Task: estimate the DFT-PBEsol result for the band of the rock of CH3 bonded to C (mixed with the rock of CH3 bonded to N; the higher in wavenumber of 2 such; one mode per cell) at the reacting site before the step O-H* + (O)2Hf(NEtMe)2* → (O)3Hf(NEtMe)* + HNEtMe (earlier: Hf(NEtMe)4 binds at O-H and loses NEtMe as HNEtMe, then the grafted group loses NEtMe as HNEtMe to another O-H) on amorphous SiO2 with 4.1 OH/nm² (simulation cell of 1.5 nm²) (remark: not checked against measurements; one small patch, and a learned potential made the glass; rough, from few k-points).
Answer: infrared intensity (per cell, summed over both in-plane directions) 9.3 km/mol

Task: estimate the DFT-PBEsol result for Mn substituting for Ti at the coincidence interface of C54 TiSi2(001) with bcc Ta(110) (1 solute atom per 1.18 nm², 6:15 surface cell match, 10.7° rotation, Ta strained by 1.6% and 0.2%, a < b < c setting) (remark: the same calculation in r2SCAN missed its lab check; an idealized interface, with no sites tried inside the Ta; the conductor would break within itself first).
Answer: Rice-Wang change in the work of separation per solute atom (negative if embrittling) (solute on the TiSi2 fracture surface) 0.28 eV